DFT results

When the reaction Al-O + HF → Al-F + H-O of one molecule with one Al-O bond in amorphous Al$_{2}$SiO$_{5}$ network (at one representative 1.8 Å Al–O bond, attacked Al coordinated by 4 O, leaving O by 1 Si and 2 Al at 92° and 138° to that bond) is calculated with r2SCAN+rVV10 (remark: a learned potential made the glass; other bonds change too), the zero-point correction to the energy of the molecule beside the bond before it reacts (relative to the free gas and the empty glass) is 0.07 eV.
When MoF$_{6}$ adsorbed on Si-precovered Mo(110) with 10.7 Si atoms per nm² (supercell area of 1.12 nm²) is calculated with r2SCAN+rVV10//rev-vdW-DF2 (remark: the same calculation in rev-vdW-DF2 missed its lab check on clean surfaces; the surface itself rearranges), the adsorption energy (negative if bound) is -2.77 eV and the change in adsorption energy from the clean surface (positive if weaker) is 0.61 eV.
We ran r2SCAN+rVV10 on a C atom (in C12H31MoN4; bonded to N and 3 C; C-N 1.44 Å, C-C 1.54 Å) of the adsorbed product of the step O-H* + Mo(NtBu)2(NMe2)2 → O-Mo(NtBu)(NHtBu)(NMe2)2* on α-cristobalite SiO2(101) with 4.9 single silanols per nm² (coverage 0.61 per nm²) (remark: the product may have lower forms) and found that its height above the adsorbate-free surface's top heavy atom is 5.3 Å.
We ran transition-state theory on HSE06-D3(BJ)//r2SCAN+rVV10 on the reaction GeH2(g) + H* → GeH3* (insertion in a surface bond) at a surface Ge atom next to Si on H-passivated Si(001)-(2×1) (2.36 nm² supercell) (remark: not checked against measurements) and found that its log10 of the rate constant of crossing the barrier in s⁻¹ (from the adsorbed state, 400 °C) is 11.9.
We ran ωB97M-V//ωB97X-D3(BJ) on gaseous IrCp(C2H4)2 (name: (cyclopentadienyl)bis(ethylene)iridium) and found that its C 2p share of the orbital emptied by vertical ionization is 74 %, its Ir 5d share of the orbital emptied by vertical ionization is 19 % and its root-mean-square radius of the orbital emptied by vertical ionization is 2.1 Å.
We ran r2SCAN on an O atom (bonded to 1 In and 3 Zn; 3.97 Å from the defect) at an O vacancy holding one H (charge -1; as H on metal; the missing O was bonded to 1 In and 3 Zn; nearest metals Zn at 1.6 Å, Zn at 1.8 Å, In at 2.0 Å, Zn at 2.1 Å and Zn at 3.5 Å) in amorphous In-Ga-Zn-O (In:Ga:Zn = 1:1:4) (remark: not checked against measurements; a learned potential made the glass; it may ionize in a larger cell; metals trap two of the electrons, and in HSE06 such forms are almost never as stable as charge +1; without the cell's charged background, about 0.2 eV higher per unit of positive charge; with the core hole its sign may differ) and found that its initial-state O 1s binding-energy shift (relative to its element's mean in the defect-free film) is 0.01 eV and its initial-state O 1s binding-energy shift (relative to the same atom without the defect) is -0.05 eV.
We ran HSE06-D3(BJ)//r2SCAN+rVV10 on the etch step Cl2(g) → Cl (held as an anion, near the surface but with no covalent bond to it) + Cl (on the site's own Si and its neighbour Si), with the surface's Si-Si (the named bond) parted (the first reaction of Cl2 near the Si-Si dimer bond of (*Ge)(*Si)(*SiCl)SiCl; Ge in place of one of the site's Si neighbours) on Si(100) 2×1 with both atoms of every dimer bearing one Cl (1.18 nm² supercell) (remark: not checked against measurements) and found that its adsorption energy before reaction (negative if bound) is -0.20 eV and its reaction energy (from the separated reactants to the product) is -0.03 eV.
When Ru in place of one Si atom 2.5 Å below the Si-terminated tetragonal MoSi2(112) surface is calculated with BEEF-vdW on rescaled rev-vdW-DF2 geometries (remark: the same calculation in rev-vdW-DF2 missed its lab check on pure metals), the substitution energy (Ru taken from solid Ru, Si returned to solid Si) is 2.00 eV and the segregation energy (from the like site 4.4 Å deep, negative if this site is favored) is -0.52 eV.
We ran optB88-vdW//rev-vdW-DF2 on the reaction Al(CH3CH(CH2)CH3)Br* → Al(CH3CH(CH2)CH3)* + Br* on Al-terminated Al3Ta(110) (remark: the same calculation in rev-vdW-DF2 missed its lab check; the top lies below the separated reactants or products) and found that its activation barrier from the adsorbed reactant is 0.37 eV.
When a surface Ta atom (bonded to 5 N, and to N of the adsorbate; 0.5 Å below the adsorbate-free surface's top heavy atom) beside reacted SiMe3(NHSiMe3) (split into C3H10NSi (on Ta) and C3H9Si (on Ta)) on bare cubic TaN(100), distorted (coverage 0.65 per nm²) is calculated with PBEsol ΔSCF on r2SCAN+rVV10 geometries (remark: its lab check passed, but had no case like this; the thin slab distorts; the surface is metastable, as it has a lower form; the slab is probably too thin, so it may be 0.4 eV off; other products may be lower), the core-level Ta 4f7/2 binding-energy shift (relative to the substrate's own line) is -0.01 eV.
We ran HSE06 ΔSCF on r2SCAN+rVV10 geometries on a C atom (bonded to 2 H, C and Zn, and to Al of the surface; C-C 1.54 Å, C-Zn 2.18 Å, C-surface Al 2.13 Å) of intact adsorbed ZnEt2 on bare, unpassivated (0001) surface of the α polymorph of Al$_{2}$O$_{3}$ (adsorbed at an areal density of 0.73/nm²) (remark: its lab check passed, but had no case like this; at best metastable, as a reacted form is lower) and found that its core-level C 1s binding energy (from the vacuum level of the adsorbate-free surface, calibrated to one measured line) is 289.73 eV.
When a Si atom (bonded to 3 N and H) of intact adsorbed SiH(NMe2)3 on 0.25 ML O(fcc)/Ir(111)-(2×2) (adsorbed at an areal density of 0.98/nm²) is calculated with r2SCAN+rVV10 (remark: at best metastable, as a reacted form is lower), the bond length Si-N is 1.69 Å, the bond length Si-H is 1.69 Å and the height above the adsorbate-free surface's top heavy atom is 2.2 Å.
When gaseous VBr⁻ (quartet, anion of: vanadium monobromide) is calculated with ωB97X-D3(BJ) (remark: a ground state's spin is unsure), the zero-point energy is 0.014 eV and the harmonic wavenumber is 230 cm-1.
We ran HSE06 on r2SCAN geometries on an In atom (bonded to 6 O; to 5 O without the defect; 2.63 Å from the defect) at interstitial H (charge +1; as a hydroxyl; nearest metals Zn at 2.4 Å, Zn at 2.5 Å, Zn at 2.6 Å, Ga at 2.6 Å and In at 2.6 Å) in amorphous InGaZnO$_{4}$ cooled from the melt at 270 K/ps (remark: such values missed their lab check, which had only other elements; a learned potential made the glass) and found that its quadrupole coupling C_Q of ¹¹⁵In is -129 MHz.
When the gas-phase dissociative electron attachment e⁻ + RuHCl2 → RuCl2 + H⁻ is calculated with r2SCAN-D4//ωB97X-D3(BJ) (remark: not checked against measurements), the thermochemical threshold energy at 0 K is 1.77 eV.
We ran rev-vdW-DF2 on r2SCAN+rVV10 geometries on one triplet O2 molecule in amorphous HfSiO$_{4}$ network (at the bottleneck of a single glass model, ring made of 1 Hf, 5 Si and 6 O, centered 1.89 Å from the nearest atom of the undeformed glass, closest gas–glass pair O–O at 2.37 Å) (remark: not checked against measurements; a learned potential made the glass; the search can miss sites where the gas takes an electron or reacts) and found that its barrier to permeation (highest point of the easiest path through the glass, relative to the free gas) is 1.50 eV and its barrier to diffusion (highest point of the easiest path through the glass, relative to the lowest site) is 1.53 eV.
We ran r2SCAN on O in the symmetric tilt Σ3(112)/[1$\bar{1}$0] GB of fcc Rh (most stable solute configuration, Γ = 1/0.71 atoms/nm²) and found that its shortest O-Rh distance from the solute is 2.01 Å, its Bader charge of the O solute is -0.91 e and its Voronoi volume of the O solute is 10.9 Å³.
We ran r2SCAN on a stack of HfO2/SiO2 on Si(001) (model 2) (interface 4, the lower (001) face of Si against SiO2) (remark: one small model of the interface; the same calculation in HSE06 missed its lab check) and found that its valence band offset (VBM of Si less that of amorphous SiO2) is 3.13 eV and its conduction band offset (CBM of amorphous SiO2 less that of Si) is 2.47 eV.
We ran HSE06 (partly with r2SCAN force constants) + T-matrix and Boltzmann transport on interstitial Zn in wurtzite AlN (P63mc) (charge +2, no free-carrier scattering, 1e20 defects/cm³) (remark: the same calculation in r2SCAN missed its lab check on dopants that give free carriers; the defect's scattering is probably a little low) and found that its mean phonon-defect scattering rate (2 THz) is 2.2 ns⁻¹, its mean phonon-defect scattering rate (3 THz) is 220 ns⁻¹, its mean phonon-defect scattering rate (4 THz) is 170 ns⁻¹, its mean phonon-defect scattering rate (6 THz) is 93 ns⁻¹, its mean phonon-defect scattering rate (8 THz) is 140 ns⁻¹ and its mean phonon-defect scattering rate (12 THz) is 190 ns⁻¹.
When H_i near the SiO$_{2}$/GaN interface, both polar faces of GaN (in a-SiO$_{2}$, 0.1 Å from the SiO$_{2}$/GaN(000$\bar{1}$) interface (N face, interface 2), bound to 1 N for q = +1 and 1 Si for q = -1) is calculated with r2SCAN (remark: one site in one model; shallow levels aren't counted), the stable charge across the gap of GaN is 1 e.
We ran optB88-vdW//rev-vdW-DF2 on the reaction cyclo[C(CHCH)CHCHCHCHCH]* + O* → cyclo[C(CHC)CHCHCHCHCH]* + OH* on Ru(10-11) (remark: not checked against measurements) and found that its reaction energy (each species adsorbed separately) is 0.28 eV.
When the gas-phase dissociative electron attachment e⁻ + HNEt2 → CH3CHNHCH2CH3⁻ + H (parent molecule: diethylamine) is calculated with r2SCAN-D4//ωB97X-D3(BJ) (remark: not checked against measurements), the thermochemical threshold energy at 0 K is 4.12 eV.
When the isolated neutral Be–Lu diatomic system (state: lowest found, ratio: interaction energy / unscreened nuclear repulsion energy) is calculated with scalar-relativistic r2SCAN (remark: not checked against measurements), the screening function (0.15 Å apart) is 0.312, the screening function (0.2 Å apart) is 0.230, the screening function (0.25 Å apart) is 0.174, the screening function (0.3 Å apart) is 0.135, the screening function (0.35 Å apart) is 0.107 and the screening function (0.4 Å apart) is 0.0858.
When the vapor-phase ligand metathesis of TiI4 with SiCl4 giving TiClI3 and SiCl3I is calculated with transition-state theory with Eckart tunneling on ωB97M-V//ωB97X-D3(BJ) (remark: not checked against measurements), the log10 of the reaction probability per collision (100 °C, high-pressure limit) is -23.0, the log10 of the reaction probability per collision (200 °C, high-pressure limit) is -19.2, the log10 of the reaction probability per collision (300 °C, high-pressure limit) is -16.7 and the log10 of the reaction probability per collision (400 °C, high-pressure limit) is -15.0.
We ran PBEsol on interstitial Lu in Al2Lu (Fd-3m) (remark: not checked against measurements; its lowest form is Lu on Al's site plus Al interstitial) and found that its effective formation energy (stoichiometric crystal at 300 °C) is 4.59 eV and its binding energy (positive if they attract) (Lu on Al's site and Al interstitial) is 0.73 eV.
When Pt$_{2}$Si (I4/mmm) (Pt excess of 0.2 at.%) is calculated with r2SCAN + dilute-defect thermodynamics (remark: this method missed its lab check on diffusion in compounds), the effective activation energy at 300 °C of diffusion by the Pt vacancy, formation plus migration (in the basal plane) is 3.02 eV, the effective activation energy at 300 °C of diffusion by the divacancy, formation plus migration (in the basal plane) is 2.75 eV, the effective activation energy at 300 °C of diffusion by the Pt interstitial, formation plus migration (in the basal plane) is 3.30 eV and the effective activation energy at 300 °C of diffusion by the Si interstitial, formation plus migration (in the basal plane) is 5.42 eV.
We ran scalar-relativistic r2SCAN on the isolated neutral Fe–Ga diatomic system (iron projectile, gallium target at rest, energies in the laboratory system, classical scattering by the repulsive branch of the lowest state identified) (remark: not checked against measurements) and found that its nuclear stopping cross section (at 180 eV) is 314 eV Å², its nuclear stopping cross section (at 540 eV) is 583 eV Å², its nuclear stopping cross section (at 1801 eV) is 1010 eV Å² and its nuclear stopping cross section (at 5403 eV) is 1560 eV Å².
We ran scalar-relativistic PBE0 on the isolated neutral F–K diatomic system (lowest state found, E(AB) − E(A) − E(B)) (remark: not checked against measurements) and found that its interaction energy (0.125 Å apart) is 8770.8 eV, its interaction energy (0.15 Å apart) is 6457.1 eV, its interaction energy (0.2 Å apart) is 3787.7 eV, its interaction energy (0.25 Å apart) is 2376.4 eV, its interaction energy (0.3 Å apart) is 1579.7 eV and its interaction energy (0.35 Å apart) is 1107.2 eV.
When the decomposition of SiCl$_{2}$N(CH$_{3}$)$_{2}$* into N(CH$_{3}$)$_{2}$* + SiCl$_{2}$* on the Si-terminated (021) facet of TiSi$_{2}$ in the C49 structure (cell axes a < c < b) is calculated with optB88-vdW//rev-vdW-DF2 (remark: the same calculation in rev-vdW-DF2 missed its lab check; the barrier may be too low, as DFT didn't follow the whole path), the activation barrier from the adsorbed reactant is 0.38 eV.
When the gas-phase reaction InHBr2 → InBr2 + H is calculated with a collision-limit estimate on PBE0-D3(BJ) (remark: not checked against measurements), the log10 of an upper bound on the high-pressure rate constant in s⁻¹ (200 °C) is -12.3, the log10 of an upper bound on the high-pressure rate constant in s⁻¹ (300 °C) is -7.3 and the log10 of an upper bound on the high-pressure rate constant in s⁻¹ (400 °C) is -3.7.
When the reaction 1/2 H2(g) → H(surface) on initially bare CoSi2(111), ending in a Si-Co-Si trilayer, after adsorbing 16.4 H per nm² (1.10 nm² supercell) is calculated with RPBE//r2SCAN+rVV10 (remark: not checked against measurements), the mean reaction energy (from zero up to this coverage) is -0.12 eV and the mean reaction energy (from 12.8 per nm² up to this coverage) is 0.19 eV.
We ran r2SCAN-D4//ωB97X-D3(BJ) on the gas-phase ion-pair formation e⁻ + PtOCl → PtO⁺ + Cl⁻ + e⁻ (remark: not checked against measurements; a ground state's spin is unsure) and found that its thermochemical threshold energy at 0 K is 10.02 eV.